Computed values

Within rev-vdW-DF2, the reaction H2* → 2 H* on Al-terminated θ-CuAl2(001) precovered with 21.9 H per nm² (1.46 nm² cell) (remark: the surface itself rearranges; the layer rearranges into a higher form than its reference, and a lower one may exist) is found to have a dTS(H–H) of the breaking bond of 1.09 Å, a ν_imag of the transition state (magnitude, slab frozen) of 1023 cm⁻¹, a net Bader charge on the adsorbate in the activated complex of -0.55 e and a zero-point energy correction to the forward activation energy of 0.01 eV.